Calculated properties

We ran r2SCAN on monoclinic (P21/c) Hf0.25Zr0.75O2 with Sc on 6.25% of the cation sites and compensating vacancies on 1.56% of the O sites (stress-free, one quasi-random Zr23Hf7Sc2O63 cell) (remark: not checked against measurements) and found that its tr(ε_∞)/3 is 4.73.
We ran r²SCAN+rVV10 on Si,Ti-codoped polar orthorhombic HfO2 (Pca2₁) with 3.12% Si and 3.12% Ti on the cation sites (σ = 0, single SQS configuration, Hf30SiTiO64) (remark: not checked against measurements) and found that its tr(ε_∞)/3 is 4.75.
When polar orthorhombic (Pca21) ZrO2 with Ni on 3.12% of the cation sites and compensating vacancies on 1.56% of the O sites (stress-free, one quasi-random Zr31NiO63 cell) is calculated with r2SCAN (remark: not checked against measurements), the tr(ε_∞)/3 is 5.00.
When the P42/nmc tetragonal modification of HfO2 (in-plane lattice fixed to the polar phase's (101) plane at +1% biaxial strain, most stable orientation of this phase) is calculated with r²SCAN+rVV10 (remark: not checked against measurements), the tr(ε_∞)/3 is 4.76.
When tetragonal (P42/nmc) HfO2 with Si on 6.25% of the cation sites (clamped to the polar phase's (111) plane at +1% biaxial strain, in its own lowest orientation, one quasi-random Hf30Si2O64 cell) is calculated with LDA (remark: not checked against measurements; the tetragonal cell is distorted, and is tetragonal only on average), the tr(ε_∞)/3 is 5.04.
When Lu-Nb co-doped m-HfO2 (P21/c), 3.12 cat% Lu and 3.12 cat% Nb (σ = 0, single SQS configuration, Hf30LuNbO64) is calculated with r2SCAN (remark: not checked against measurements), the tr(ε_∞)/3 is 4.59.
We ran r2SCAN on (La,Y):ZrO2, tetragonal P42/nmc, 6.25% La plus 6.25% Y cation-site substitution with compensating vacancies on 3.12% of O sites (σ = 0, single SQS configuration, Zr28La2Y2O62) (remark: not checked against measurements; the tetragonal cell is distorted, and is tetragonal only on average) and found that its tr(ε_∞)/3 is 4.95.
When Sr-substituted polar orthorhombic Hf0.75Zr0.25O2 with Sr on 3.12% of cation sites and 1.56% of the O sites vacant to compensate it (σ = 0, single SQS configuration, Hf23Zr8SrO63) is calculated with LDA (remark: not checked against measurements), the tr(ε_∞)/3 is 5.19.
We ran LDA on Sc-doped, O-deficient tetragonal HfO2 (P42/nmc) with Sc on 6.25% of cation sites and compensating vacancies on 1.56% of O sites (σ = 0, single SQS configuration, Hf30Sc2O63) (remark: not checked against measurements) and found that its tr(ε_∞)/3 is 5.20.
We ran LDA on tetragonal ZrO2:Ti (P42/nmc, Ti at 12.5% of cations) (ε_xx = ε_yy = +2% referred to the polar phase's (111) plane, this phase's own lowest-energy orientation, one SQS realization, Zr28Ti4O64) (remark: not checked against measurements; the tetragonal cell is distorted, and is tetragonal only on average) and found that its tr(ε_∞)/3 is 5.67.
When monoclinic (P21/c) Hf0.5Zr0.5O2 with Al on 6.25% of the cation sites, Ge on 3.12% of the cation sites and compensating vacancies on 1.56% of the O sites (stress-free, one quasi-random Zr15Hf14Al2GeO63 cell) is calculated with r2SCAN (remark: not checked against measurements), the tr(ε_∞)/3 is 4.58.
We ran r2SCAN on Ga-doped, O-deficient tetragonal Hf0.5Zr0.5O2 (P42/nmc) with Ga on 12.5% of cation sites and compensating vacancies on 3.12% of O sites (σ = 0, single SQS configuration, Hf14Zr14Ga4O62) (remark: not checked against measurements; the tetragonal cell is distorted, and is tetragonal only on average) and found that its tr(ε_∞)/3 is 4.76.
We ran r2SCAN on tetragonal (P42/nmc) HfO2 with Sn on 6.25% of the cation sites (stress-free, one quasi-random Hf30Sn2O64 cell) (remark: not checked against measurements; the tetragonal cell is distorted, and is tetragonal only on average) and found that its tr(ε_∞)/3 is 4.63.
When La-Ta co-doped m-HfO2 (P21/c), 12.5 cat% La and 12.5 cat% Ta (σ = 0, single SQS configuration, Hf24La4Ta4O64) is calculated with LDA (remark: not checked against measurements), the tr(ε_∞)/3 is 5.16.
When Yb-doped monoclinic HfO2 (P21/c) with Yb on 6.25% of cation sites and charge-compensating vacancies on 1.56% of O sites (σ = 0, single SQS configuration, Hf30Yb2O63) is calculated with LDA (remark: not checked against measurements), the tr(ε_∞)/3 is 4.92.
We ran HSE06 on monoclinic (P21/c) ZrO2 with Mn on 3.12% of the cation sites and compensating vacancies on 1.56% of the O sites (stress-free, one quasi-random Zr31MnO63 cell) (remark: not checked against measurements) and found that its tr(ε_∞)/3 is 4.48.